Computed values

Q: What does RPBE//rev-vdW-DF2 give for CH3C(C)CCH* dissociation into CH3CC* and CHC* on Ru(0001) (remark: not checked against measurements)?
A: The reaction energy relative to isolated adsorbed species, without coadsorbate interactions is 0.09 eV.

Task: estimate the rev-vdW-DF2 result for the dissociation of adsorbed BHF into adsorbed BH and F on Mo(111) (remark: not checked against measurements).
Answer: reaction energy relative to isolated adsorbed species, without coadsorbate interactions -0.33 eV

Q: What does HSE06-D3(BJ)//r2SCAN+rVV10 give for the reaction O-H* + SiMe2(nBu)(NMe2) → O-SiMe2(nBu)* + HNMe2 (SiMe2(nBu)(NMe2) = butyl(dimethylamino)dimethylsilane) on methyl-terminated amorphous SiO2 with residual OH (2.8 Si-CH3 and 1.4 OH per nm²), a model of SiOCH (1.45 nm² cell) (remark: not checked against measurements; one patch of a glass that a learned potential made; the slab may have a lower form)?
A: The final-state energy with products adsorbed, relative to reactants at infinite separation is -1.71 eV, the overall reaction energy, separated reactants to separated products is -1.41 eV and the ΔE_des (gaseous product) is 0.30 eV.

Task: estimate the rev-vdW-DF2 result for the dissociation step H2(a) → 2 H(a) over Rh(111) with an adlayer of 9.9 CO per nm² (1.01 nm² cell) (remark: not checked against measurements).
Answer: reaction energy relative to isolated adsorbed species, without coadsorbate interactions -0.42 eV